[r²SCAN, harmonic] CoNiGaSnGe (No. 156): lowest zone-centre optical mode frequency calculated with r2SCAN (negative if imaginary) = 104 cm^-1, ω_max(Γ) (r2SCAN, no LO-TO splitting) = 274 cm^-1, min. cell-doubling phonon freq. (r2SCAN, imaginary as negative) = 51 cm^-1, most negative vibrational frequency with the r2SCAN meta-GGA (0 if all frequencies are real) = 0 cm^-1, r²SCAN maximum phonon frequency ω_max = 277 cm^-1, r2SCAN phonon frequency averaged over all modes = 155 cm^-1
[r²SCAN, harmonic] Hf19C12Te5 (P-62m): lowest zone-centre optical mode frequency calculated with r2SCAN (negative if imaginary) = 37 cm^-1, ω_max(Γ) (r2SCAN, no LO-TO splitting) = 602 cm^-1, min. cell-doubling phonon freq. (r2SCAN, imaginary as negative) = 15 cm^-1, most negative vibrational frequency with the r2SCAN meta-GGA (0 if all frequencies are real) = 0 cm^-1, r²SCAN maximum phonon frequency ω_max = 614 cm^-1, r2SCAN phonon frequency averaged over all modes = 276 cm^-1
[r²SCAN, harmonic] Y3W2SbO12 (P2): lowest zone-centre optical mode frequency calculated with r2SCAN (negative if imaginary) = 37 cm^-1, ω_max(Γ) (r2SCAN, no LO-TO splitting) = 850 cm^-1, min. cell-doubling phonon freq. (r2SCAN, imaginary as negative) = 22 cm^-1, most negative vibrational frequency with the r2SCAN meta-GGA (0 if all frequencies are real) = 0 cm^-1, r²SCAN maximum phonon frequency ω_max = 858 cm^-1, r2SCAN phonon frequency averaged over all modes = 351 cm^-1
[r²SCAN, harmonic] Li4OCl2 (I4/mmm): lowest zone-centre optical mode frequency calculated with r2SCAN (negative if imaginary) = 125 cm^-1, ω_max(Γ) (r2SCAN, no LO-TO splitting) = 600 cm^-1, min. cell-doubling phonon freq. (r2SCAN, imaginary as negative) = -69 cm^-1, most negative vibrational frequency with the r2SCAN meta-GGA (0 if all frequencies are real) = -69 cm^-1, r²SCAN maximum phonon frequency ω_max = 671 cm^-1
[r²SCAN+rVV10, harmonic] In2SbSe2 (No. 164): lowest zone-centre optical mode frequency calculated with r2SCAN (negative if imaginary) = 15 cm^-1, ω_max(Γ) (r2SCAN, no LO-TO splitting) = 225 cm^-1, min. cell-doubling phonon freq. (r2SCAN, imaginary as negative) = 9 cm^-1, most negative vibrational frequency with the r2SCAN meta-GGA (0 if all frequencies are real) = 0 cm^-1, r²SCAN maximum phonon frequency ω_max = 226 cm^-1, r2SCAN phonon frequency averaged over all modes = 125 cm^-1
[r²SCAN, harmonic] strontium scandate (No. 227): lowest zone-centre optical mode frequency calculated with r2SCAN (negative if imaginary) = 151 cm^-1, ω_max(Γ) (r2SCAN, no LO-TO splitting) = 639 cm^-1, min. cell-doubling phonon freq. (r2SCAN, imaginary as negative) = 71 cm^-1, most negative vibrational frequency with the r2SCAN meta-GGA (0 if all frequencies are real) = 0 cm^-1, r²SCAN maximum phonon frequency ω_max = 646 cm^-1, r2SCAN phonon frequency averaged over all modes = 329 cm^-1
[r²SCAN+rVV10, harmonic] CsAgHfSe2S (No. 11): lowest zone-centre optical mode frequency calculated with r2SCAN (negative if imaginary) = 43 cm^-1, ω_max(Γ) (r2SCAN, no LO-TO splitting) = 298 cm^-1, min. cell-doubling phonon freq. (r2SCAN, imaginary as negative) = 23 cm^-1, most negative vibrational frequency with the r2SCAN meta-GGA (0 if all frequencies are real) = 0 cm^-1, r²SCAN maximum phonon frequency ω_max = 317 cm^-1, r2SCAN phonon frequency averaged over all modes = 134 cm^-1
[harmonic phonons (r²SCAN, with PBEsol+U's Born charges)] In14CrGe6S28 (P-1): lowest zone-centre optical mode frequency calculated with r2SCAN (negative if imaginary) = 26 cm^-1, ω_max(Γ) (r2SCAN, no LO-TO splitting) = 337 cm^-1, min. cell-doubling phonon freq. (r2SCAN, imaginary as negative) = 21 cm^-1, most negative vibrational frequency with the r2SCAN meta-GGA (0 if all frequencies are real) = 0 cm^-1, r²SCAN maximum phonon frequency ω_max = 343 cm^-1, r2SCAN phonon frequency averaged over all modes = 176 cm^-1